DFT results

Zn5SeTe4 in Imm2, +0.75% biaxial strain in the (001) plane; r2SCAN meta-GGA; distance from zinc to the furthest atom in its first coordination sphere 2.659 Å; out-of-plane strain normal to (001) -0.860 %
tetragonal Ba$_{2}$SnTiO$_{6}$ in P4/mmm, +3% biaxial strain in the (001) plane; rigid-ion Morse (force field); atomic volume 13.9 A^3/atom
monoclinic NbW$_{2}$CN$_{2}$ in Cm, -0.75% biaxial strain in the (001) plane; DFT (PBEsol); lattice parameter a 7.510 Å; lattice constant b 2.875 Å; c 5.803 Å; theoretical density 13.57 g/cm^3; mean nearest-neighbour distance 2.165 Å; distance from tungsten to the closest atom in its first coordination shell 2.166 Å
tetragonal Pb$_{2}$SnSe$_{3}$ in I4/mmm, at 1 GPa; DFT (PBEsol); lattice parameter a 4.254 Å; c 18.05 Å; theoretical density 7.832 g/cm^3; mean nearest-neighbour distance 2.979 Å; distance from tin to the closest atom in its first coordination shell 2.951 Å; distance from tin to the furthest atom in its first coordination sphere 3.008 Å